First-principles data

compound, symmetry, system, functional, remark, IP [eV]
marcasite-type RuSb2, -, "(001) facet, terminated by a half-occupied layer of RuSb2 over RuSb2, from the bulk band edges", HSE06, -, 4.5
TlBF4, Pnma, "(101) surface, ending in Tl over 2 F, from the bulk band edges", HSE06, -, 8.0
ordered AgGaSe1.5S0.5, C2, "(20-1) facet, terminated by Se over Ga, from the bulk band edges", r2SCAN, -, 5.8
InIrO6Sr2 double perovskite, -, "(010) facet, terminated by O over O, from the bulk band edges", HSE06, -, 5.8
FeSSe, Pmn2_1, "(101) facet, terminated by S over Fe, from the bulk band edges", HSE06, -, 5.6
rhombohedral FeLaO3, -, "(10-11) facet, terminated by a half-occupied layer of LaO over O, from the bulk band edges", r²SCAN+U, -, 4.9
AgAs2F12, P-1, "(2-10) facet, terminated by 2 F (out of AgAs2F12) over AgAs2F10 (out of AgAs2F12) and AgAs2F12, from the bulk band edges", HSE06, -, 11.3
Pb2PdBr6, P21/c, "(001) surface, ending in Br over Br and Pb, from the bulk band edges", r²SCAN+rVV10, -, 6.2
vlodavetsite (Ca2Al(SO4)2ClF2·4H2O), -, "(100) facet, terminated by 2 H (out of O2H2) over O, 2 O (out of O2H2) and 2 H, from the bulk band edges", HSE06, -, 8.4
Cu3Er2RbS5, Cmcm, "(130) facet, terminated by Cu over Rb, from the bulk band edges", r2SCAN, 4f levels left out, 4.3
Cl4Cs2Mg, Pnma, "(100) facet, terminated by Cs over 2 Cl, Cl, Mg and Cs, from the bulk band edges", r²SCAN+rVV10, -, 7.3
B12H18N2Na2, P-3m1, "(01-11) facet, terminated by a half-occupied layer of H over a half-occupied layer of H and H2B, from the bulk band edges", HSE06, -, 7.9